compound	case	theory	remark	result
the reaction MoCl4* → MoCl3* + Cl* on Mo(321) precovered with 5.4 Si per nm²	1.11 nm² cell	rev-vdW-DF2	this method missed its lab check on clean surfaces' barriers; it may split as it lands	ETS − EIS, with the adsorbed reactant as initial state 0.05 eV
N(CH3)3(ads) → CH3N(CH2)CH3(ads) + H(ads) on Al-terminated D023-ZrAl3(110)	-	rev-vdW-DF2	this method missed its lab check	ETS − EIS, with the adsorbed reactant as initial state 1.46 eV; ETS relative to the gas-phase reactant 0.31 eV
reaction CH3OH* → CH3* + OH* on Ru(0001) precovered with 1.3 hfac per nm²	1.59 nm² cell, hfac: hexafluoroacetylacetonate	rev-vdW-DF2	this method missed its lab check on clean surfaces' barriers; the barrier may be too high, as the path starts above the reactants' lowest state	ETS − EIS, with the adsorbed reactant as initial state 2.09 eV; reverse activation energy relative to the separately adsorbed products 2.81 eV; ETS relative to the gas-phase reactant 0.90 eV
surface reaction N2H4(ads) → 2 NH2(ads) on Rh(111) with CO preadsorbed at a coverage of 9.9 nm⁻²	slab area 1.01 × 10⁻¹⁴ cm² per cell	RPBE//rev-vdW-DF2	-	ETS − EIS, with the adsorbed reactant as initial state 1.20 eV; reverse activation energy relative to the separately adsorbed products 1.40 eV; change in apparent activation energy relative to the clean surface, both measured from the gas phase 1.03 eV